Calculated properties

When ZrAuCu (space group I4mm) is calculated with r2SCAN+SOC (remark: doubtful: it includes the strain energy of another functional's geometry), the formation energy per atom is -0.41 eV per atom.
We ran r2SCAN+rVV10 on Mg₃Sn₅O₈ (space group P4mm) and found that its formation energy per atom is -1.80 eV per atom.
When Sr₃Pd₂Al₉ (space group Immm) is calculated with PET-OMAD-S (machine-learned potential), the formation energy per atom is -0.42 eV per atom.
We ran OFR2 on MgAg3Ga3 (space group R-3) (remark: doubtful: it includes the strain energy of another functional's geometry) and found that its formation energy per atom is -0.03 eV per atom.